1. 2×1-reconstructed Si(100) surface with each dimer atom capped by a single hydrogen atom, reaction Si-H* + SiH3Me → Si-SiH2Me* + H2 (ligand exchange on a hydrogen-ended surface), 1.18 nm² cell: r2SCAN+rVV10 length of the new Si-Si bond in the product 2.34 Å